Ir7Zn (Fm-3m) by DFT-r2SCAN -> crystallographic density Dx 20.63 g cm⁻³, ⟨dNN⟩ 2.718 Å, lattice constant a 7.687 Å, mean Zn-site bond distance (CN = 12) 2.718 Å
As (Imma) by rev-vdW-DF2 -> crystallographic density Dx 5.732 g cm⁻³, ⟨dNN⟩ 2.520 Å, lattice constant a 3.763 Å, unit-cell edge length b 5.513 Å, lattice parameter c 4.185 Å, mean As-site bond distance (CN = 3) 2.609 Å; vs expt.: As (grey, rhombohedral, R-3m): density = 5700 kg/m³, or 5.7 g/cm³
CSe2 (R-3c) by r2SCAN+D3(BJ) -> crystallographic density Dx 3.195 g cm⁻³, ⟨dNN⟩ 1.691 Å, lattice constant a 12.43 Å, lattice parameter c 15.85 Å, first-shell ⟨d⟩ at the Se site 1.691 Å
Na2SiSe3 (Cmc2_1) by DFT-r2SCAN -> crystallographic density Dx 3.113 g cm⁻³, ⟨dNN⟩ 2.470 Å, lattice constant a 13.53 Å, unit-cell edge length b 8.076 Å, lattice parameter c 6.075 Å, mean Na-site bond distance (CN = 4) 2.935 Å
Mg2YSbO6 (R3) by DFT-r2SCAN -> crystallographic density Dx 5.066 g cm⁻³, ⟨dNN⟩ 2.026 Å, lattice constant a 5.307 Å, lattice parameter c 14.32 Å, mean Y-site bond distance (CN = 6) 2.272 Å
Ti3Co3IrAl (C222_1) by DFT-r2SCAN -> crystallographic density Dx 8.341 g cm⁻³, ⟨dNN⟩ 2.550 Å, lattice constant a 5.997 Å, unit-cell edge length b 11.97 Å, lattice parameter c 5.984 Å, mean Ir-site bond distance (CN = 8) 2.609 Å
Mg3HgZn4Se8 (P3m1) by DFT-HSE06 -> crystallographic density Dx 4.827 g cm⁻³, ⟨dNN⟩ 2.506 Å, lattice constant a 4.135 Å, lattice parameter c 27.11 Å, mean Se-site bond distance (CN = 4) 2.536 Å
Ce4PdPtN4 (Cmmm) by DFT-r2SCAN -> crystallographic density Dx 9.462 g cm⁻³, ⟨dNN⟩ 2.172 Å, lattice constant a 5.062 Å, unit-cell edge length b 12.57 Å, lattice parameter c 5.063 Å, mean Ce-site bond distance (CN = 5) 2.494 Å
YAu4Li2 (I4/mmm) by DFT-r2SCAN -> crystallographic density Dx 11.59 g cm⁻³, ⟨dNN⟩ 2.758 Å, lattice constant a 6.985 Å, lattice parameter c 5.230 Å, mean Li-site bond distance (CN = 10) 2.791 Å
Lu4AuCu2Ga (R-3m) by DFT-r2SCAN -> crystallographic density Dx 11.22 g cm⁻³, ⟨dNN⟩ 2.938 Å, lattice constant a 4.849 Å, lattice parameter c 23.85 Å, first-shell ⟨d⟩ at the Lu site 3.098 Å
SiO2 (Pnma) by DFT-PBEsol -> crystallographic density Dx 2.827 g cm⁻³, ⟨dNN⟩ 1.656 Å, lattice constant a 5.247 Å, unit-cell edge length b 3.540 Å, lattice parameter c 7.601 Å, mean Si-site bond distance (CN = 5) 1.720 Å; vs expt.: SiO2 (hexagonal quartz-like): density = 2.65 g/cm³
CdYPd5AsP (P4mm) by DFT-r2SCAN -> crystallographic density Dx 9.268 g cm⁻³, ⟨dNN⟩ 2.567 Å, lattice constant a 4.177 Å, lattice parameter c 8.619 Å, mean Cd-site bond distance (CN = 12) 2.892 Å
fcc Ga by DFT-r2SCAN -> crystallographic density Dx 6.531 g cm⁻³, ⟨dNN⟩ 2.927 Å, lattice constant a 4.139 Å, d_min(Ga–any atom) 2.927 Å; vs expt.: Ga (alpha (A11), Cmce): density = 5.91 g/cm³
FeCo2Ni (P4/mmm) by DFT-PBEsol -> crystallographic density Dx 9.114 g cm⁻³, ⟨dNN⟩ 2.459 Å, lattice constant a 3.478 Å, lattice parameter c 3.501 Å, mean Fe-site bond distance (CN = 12) 2.465 Å
Hf2Zr2CrN5 (Immm), ferromagnetic (110) sheets with alternating magnetization by DFT-PBEsol -> crystallographic density Dx 9.941 g cm⁻³, ⟨dNN⟩ 2.189 Å
FeGe2SeTe2 (Immm) by DFT-r2SCAN (remark: not the ground state) -> crystallographic density Dx 6.271 g cm⁻³, ⟨dNN⟩ 2.777 Å, lattice constant a 4.025 Å, unit-cell edge length b 5.812 Å, lattice parameter c 12.12 Å, mean Fe-site bond distance (CN = 6) 2.826 Å
In2Al4As5P (P3m1) by DFT-r2SCAN -> crystallographic density Dx 4.251 g cm⁻³, ⟨dNN⟩ 2.479 Å, lattice constant a 4.074 Å, lattice parameter c 20.19 Å, mean In-site bond distance (CN = 4) 2.579 Å
HfTiVN4 (Cmc21) by DFT-r2SCAN -> crystallographic density Dx 7.911 g cm⁻³, ⟨dNN⟩ 1.978 Å, lattice constant a 2.932 Å, unit-cell edge length b 9.614 Å, lattice parameter c 9.929 Å, mean Hf-site bond distance (CN = 6) 2.204 Å
CoAgCu2Al6 (P3m1) by DFT-r2SCAN -> crystallographic density Dx 5.090 g cm⁻³, ⟨dNN⟩ 2.459 Å, lattice constant a 4.137 Å, lattice parameter c 10.03 Å, mean Co-site bond distance (CN = 11) 2.590 Å
Sn2VSe5Te (P3m1) by r2SCAN+rVV10 -> crystallographic density Dx 5.905 g cm⁻³, ⟨dNN⟩ 2.681 Å, lattice constant a 3.781 Å, lattice parameter c 18.42 Å, mean V-site bond distance (CN = 6) 2.570 Å
Co4PtFe (Pmm2) by DFT-PBEsol -> crystallographic density Dx 11.73 g cm⁻³, ⟨dNN⟩ 2.427 Å, lattice constant a 2.571 Å, unit-cell edge length b 3.484 Å, lattice parameter c 7.690 Å, mean Fe-site bond distance (CN = 12) 2.569 Å
La2Pd2Ag (Cmmm) by DFT-PBEsol -> crystallographic density Dx 8.449 g cm⁻³, ⟨dNN⟩ 2.839 Å, lattice constant a 4.147 Å, unit-cell edge length b 14.71 Å, lattice parameter c 3.856 Å, mean Pd-site bond distance (CN = 9) 2.965 Å
La4GePTe2 (Imma), Imma atomic arrangement with 46% mixed pairs by DFT-r2SCAN -> crystallographic density Dx 5.952 g cm⁻³, ⟨dNN⟩ 3.111 Å, lattice constant a 8.954 Å, unit-cell edge length b 8.985 Å, lattice parameter c 12.68 Å
Rb2I3BrF2 (Cmcm), Amm2 atomic arrangement with 50% mixed pairs by DFT-HSE06 -> crystallographic density Dx 3.914 g cm⁻³, ⟨dNN⟩ 2.564 Å, lattice constant a 8.516 Å, unit-cell edge length b 15.84 Å, lattice parameter c 8.421 Å